Simulation summary

According to r2SCAN+rVV10, the band of the O-H stretch of weakly hydrogen-bonded OH bonded to Si (the higher in wavenumber of 2 such; 2 modes per cell) at the reacting site before the step O-SiMe3* + AlMe3 → O-AlMe2* + SiMe4 (earlier: SiMe3(NMe2) binds at O-H and loses NMe2 as HNMe2) on SiO2(101) (α-cristobalite, 4.9 single silanols/nm²) (A_cell = 1.6 nm²) (remark: such values missed their lab check in r2SCAN+rVV10; rough for a hydrogen-bonded group) has a Morse-estimated fundamental ν01 of 3556 1/cm. According to r2SCAN+rVV10, the band of the O-H stretch of weakly hydrogen-bonded OH bonded to two Hf (the higher in wavenumber of 2 such; 2 modes per cell) at the reacting site before the step O-H* + O-HfCl3* → (O)2HfCl2* + HCl (earlier: HfCl4 binds at O-H and loses Cl as HCl) on amorphous HfO2 with 6.7 OH per nm² (1.2 nm² cell) (remark: such values missed their lab check in r2SCAN+rVV10; one small patch, and a learned potential made the glass; rough for a hydrogen-bonded group) has a Morse-estimated fundamental ν01 of 3544 1/cm. At the r2SCAN+rVV10 level, the band of the O-H stretch of weakly hydrogen-bonded OH bonded to two Zn (one mode per cell) at the reacting site before the step O-SiH3* + H2O → O-SiH2(OH)* + H2 (earlier: SiH3(NiPr2) binds at O-H and loses NiPr2 as HNiPr2) on amorphous InGaZnO4 with 6.9 OH/nm² (A_cell = 1.2 nm²) (remark: such values missed their lab check in r2SCAN+rVV10; one small patch, and a learned potential made the glass; rough for a hydrogen-bonded group) shows a Morse-estimated fundamental ν01 of 3499 1/cm.